DFT results

Within DFT-r2SCAN, a slab cut parallel to the (10-10) plane of AlCo$_3$Sc$_2$ (roughly 9 angstroms thick, using the ordered phase's crystallographic axes, outermost cobalt atoms replaced by nickel) is found to have a net magnetization of 0.48 μB/atom.
Within DFT (LDA), the Co$_3$Ru$_2$ (100) surface (space group C2/m) (3.6 Å thick layer) is found to have a net magnetization of 1.32 μB/atom.
Within LDA+U, the (100) surface of Rb2CuCl2Br2 (space group Cmce) (8.1 Å film) (remark: doubtful) is found to have a net magnetization of 0.14 μB/atom.
The (0001) surface of U2N3 (space group P-3m1) (11.3 Å film) was studied in DFT-r2SCAN, where its net magnetization equals 0.60 μB/atom.
the SnFe$_3$Hf$_2$ (10-10) surface (space group P6$_3$/mmc) (8.8 Å thick layer) was studied in DFT-r2SCAN, where its net magnetization equals 0.91 μB/atom.
The (11-20) surface of BaGdO2 (space group R-3m) (7.1 Å film) was studied in DFT-HSE06, where its net magnetization equals 1.99 μB/atom.
Within DFT-r2SCAN, Pd$_3$Co$_4$ (space group Immm) is found to have a net magnetization of 1.21 μB/atom.
Ni$_3$MgF$_8$ (space group R-3m) was studied in rev-vdW-DF2, where its net magnetization equals 0.50 μB/atom.
Within DFT-HSE06, a 2D form of Nb$_2$MnS$_6$ (space group C2/m) (1-layer slab) (remark: not the ground state) is found to have a net magnetization of 0.33 μB/atom.
the Cu$_4$MnS$_5$ (100) surface (space group I-4) (4.0 Å thick layer) was studied in BEEF-vdW, where its net magnetization equals 0.18 μB/atom.
Within DFT-r2SCAN, the Fe$_2$EuSi$_2$ (101) surface (space group I4/mmm) (7.3 Å thick layer) is found to have a net magnetization of 2.09 μB/atom.
Within HSE12s, the NiFe$_2$Mn (11-20) surface (space group P3m1) (6.1 Å thick layer) is found to have a net magnetization of 2.94 μB/atom.
the MnK$_2$Cl$_4$Br$_2$ (101) surface (space group I4/mmm) (5.7 Å thick layer) was studied in r2SCAN+rVV10, where its net magnetization equals 0.33 μB/atom.
the VMg$_5$O$_6$ (010) surface (space group C2/m) (9.0 Å thick layer) was studied in DFT-PBEsol (remark: doubtful), where its net magnetization equals 0.18 μB/atom.
the Ni$_8$Co$_4$Fe (100) surface (space group C2/m) (11.7 Å thick layer) was studied in BEEF-vdW, where its net magnetization equals 1.14 μB/atom.
the Ga$_5$Mn$_2$ (100) surface (space group P4/mbm) (8.7 Å thick layer) was studied in DFT-r2SCAN, where its net magnetization equals 0.89 μB/atom.
Within BLYP, the Ni$_3$Co$_4$Ir (11-20) surface (space group P3m1) (6.3 Å thick layer) is found to have a net magnetization of 1.12 μB/atom.
Within optPBE-vdW, TiTaHf$_2$O$_8$ (space group C222) is found to have a net magnetization of 0.08 μB/atom.
The (110) surface of Mn3Co (space group P4/mmm) (3.9 Å film) was studied in DFT-PBEsol (remark: doubtful), where its net magnetization equals 1.08 μB/atom.
AmCl$_3$ (space group P6$_3$/m) was studied in HSE06+SOC, where its net magnetization equals 1.33 μB/atom.
the RhMnP (001) surface (space group Pnma) (3.5 Å thick layer) was studied in DFT-PBEsol, where its net magnetization equals 1.34 μB/atom.
TlSmTe$_2$ (space group R-3m) was studied in DFT-PBEsol, where its net magnetization equals 1.30 μB/atom.
Within HSEsol, Ba2TbSbO6 (space group Fm-3m) is found to have a net magnetization of 0.60 μB/atom.
Within DFT-HSE06, CrTlO$_2$Cl$_2$ (space group Pmm2) is found to have a net magnetization of 0.50 μB/atom.
the TaCoBaO$_5$ (010) surface (space group C2/c) (9.5 Å thick layer) was studied in DFT-r2SCAN, where its net magnetization equals 0.50 μB/atom.
The (001) surface of Mn2VS4 (space group C2/m) (10.4 Å film) was studied in DFT-HSE06, where its net magnetization equals 1.57 μB/atom.
Within DFT-HSE06, RuCo4Ni (space group Amm2) is found to have a net magnetization of 1.59 μB/atom.
Within DFT-PBEsol, the PtU (001) surface (space group Cmcm) (6.0 Å thick layer) is found to have a net magnetization of 0.77 μB/atom.
Within r2SCAN+rVV10, the RuMnNbTi (110) surface (space group F-43m) (6.5 Å thick layer) (remark: doubtful) is found to have a net magnetization of 0.43 μB/atom.
the CoAs$_2$O$_6$ (10-11) surface (space group P-31m) (9.1 Å thick layer) was studied in PBEsol+SOC (remark: not the ground state), where its net magnetization equals 0.33 μB/atom.
the Ni$_5$Pd$_4$Fe$_4$ (100) surface (space group I4/m) (14.0 Å thick layer) was studied in DFT-PBEsol, where its net magnetization equals 1.28 μB/atom.
the Cu$_2$Co (001) surface (space group I4/mmm) (5.5 Å thick layer) was studied in DFT-PBEsol, where its net magnetization equals 0.54 μB/atom.